Calculated properties

PBEsol (partly with r2SCAN force constants) + T-matrix and Boltzmann transport run on 4H-SiC (P63mc), Ba on Si's site, 4H polytype, quasi-cubic (k) Si site, charge -2, no free-carrier scattering, averaged over directions (remark: the same calculation in r2SCAN missed its lab check on dopants that give free carriers; the defect's scattering is probably a little low; rough, as it's largely extrapolated to long waves; from a small supercell, whose images affect the defect strongly) finished: lattice thermal conductivity at 300 K for a defect concentration of 1 × 10²¹ cm⁻³ = 33.5 W/(m K)